First-principles data

Task: estimate the optB88-vdW//rev-vdW-DF2 result for ring cleavage of surface-bound cyclo[C(CH₃)(O)CHCCCH] to give the open-chain species CH₃C(O)CHCCCH* on Rh(100) (remark: not checked against measurements).
Answer: reaction energy (each species adsorbed separately) -0.67 eV